Calculated properties

Within r²SCAN, amorphous titanium tellurium oxide (Ti/(Ti+Te) = 0.42) (remark: a learned potential made the glass) is found to have a static dielectric constant of 23.1.

Within r2SCAN+rVV10, amorphous Si82Mg18 oxide (remark: a learned potential made the glass) is found to have a density of 2.373 g/cm³, a Young's modulus of 73.4 GPa, a mean coordination of the cations of 4.10, a mean bond length of 1.704 Å and a formation energy of -2.96 eV/atom.

Within r²SCAN, amorphous Hf48Zr28Mg24 oxide (remark: a learned potential made the glass) is found to have a static dielectric constant of 19.8.

Within r2SCAN with HSE06's shift, amorphous Al-Hf-Zr-O-N (cation ratio Al:Hf:Zr = 41:36:23, N/(N+O) = 0.4) (remark: a learned potential made the glass) is found to have a calculated Tauc gap of 3.59 eV and a refractive index at 633 nm of 2.229.

Within r2SCAN with HSE06's shift, amorphous Ge27Sb23In11Se39 (remark: a learned potential made the glass) is found to have a refractive index at 1550 nm of 4.194.

amorphous Ga–Ge–Te (8 at.% Ga, 25 at.% Ge and 67 at.% Te) was studied in r2SCAN with HSE06's shift (remark: a learned potential made the glass; this method failed a lab check: Tauc gap, between like materials), where its calculated Tauc gap equals 0.586 eV.

Within r2SCAN with HSE06's shift, amorphous Si-La-Al-O-N (cation ratio Si:La:Al = 67:28:5, N/(N+O) = 0.19) (remark: a learned potential made the glass) is found to have a refractive index at 633 nm of 1.760.

Within r²SCAN, amorphous La0.51Nb0.49Ox (remark: a learned potential made the glass) is found to have a static dielectric constant of 24.1.